Simulation summary

formula	space group	case	method	remark	result
wurtzite GaN	P63mc	As on N's site next to P on N's site, charge +1, spin 1/2, about C1 symmetry, nucleus: P with 4 Ga at 2.23 to 2.28 Å, part of the defect, 3.0 Å from the atom with the most spin	PBEsol on HSE06 geometries	the isotropic part lacks core polarization; in a test radical the isotropic part was over 25% off the all-electron value	isotropic component of the phosphorus-31 hyperfine tensor 152 MHz; dipolar ³¹P hyperfine coupling T (A∥ = A_iso + 2T) 93.3 MHz
Nb in place of one Pt atom 4.0 Å below the Si-terminated PtSi(011) surface	-	axes b < a < c	RPBE on rescaled rev-vdW-DF2 geometries	the same calculation in rev-vdW-DF2 missed its lab check on pure metals	Nb-for-Pt substitution energy vs. solid niobium and platinum 0.83 eV
the gas-phase abstraction Al(C2H5)3 + F → Al(CH3CH)(C2H5)2 + HF	-	-	ωB97X-D3(BJ)	-	ΔS_rxn at 298 K and 1 bar 25.1 J/(mol K); vibrational zero-point term in ΔrH -8.4 kJ/mol
the reaction SiH3Cl* → SiH2Cl* + H* on Co/Si-terminated CoSi(100) precovered with 3.4 CO per nm²	-	1.17 nm² cell	rev-vdW-DF2	this method missed its lab check on clean surfaces' barriers; the clean surface's value is doubtful	TS energy shift, covered minus clean surface, gas-referenced -0.13 eV
the reaction ScCp3* → Sc(cyclo[CCHCHCHCH])Cp2* + H* on Al/Sc-terminated Al3Sc(111) precovered with 2.5 (Cp) per nm²	-	2.03 nm² cell	optB88-vdW//rev-vdW-DF2	the same calculation in rev-vdW-DF2 missed its lab check on clean surfaces' barriers; the surface itself rearranges; only an estimate, as no saddle converged	TS energy shift, covered minus clean surface, gas-referenced 0.17 eV
the product complex of the gas-phase protolysis Co(CH2CHCH2)(CO)3 + (CH3)3CNH2 → Co((CH3)3CNH)(CO)3 + CH3CHCH2	-	singlet	PW6B95-D3(BJ)//ωB97X-D3(BJ) (ωB97X-V for some structures)	not checked against measurements	enthalpy relative to the separated reactants at 298 K 62.9 kJ/mol
wurtzite AlN	P63mc	vanadium (V, which isn't a vacancy) on Al's site, charge -1, spin 3/2, about C1 symmetry, nucleus: Al with 4 N at 1.86 to 1.91 Å, 3.03 Å from the atom with the most spin	PBEsol on HSE06 geometries	the isotropic part lacks core polarization	a_iso(²⁷Al) 6.04 MHz; b(²⁷Al) = (A∥ − A_iso)/2 0.59 MHz
clean m-ZrO2(-111)	-	Cl atom (bonded to Cl) of intact adsorbed Cl2, adsorbed at a surface density of 0.75 × 10¹⁴ per cm²	r2SCAN on r2SCAN+rVV10 geometries	at best metastable, as a reacted form is lower; less sure, as electrons probably drifted into a level that the hole pulls down	Bader charge on core-ionised Cl, counting the hole's positive charge 0.30 e; gain in QTAIM electron population of the adsorbate due to the core hole (exaggerates the charge transfer) 0.53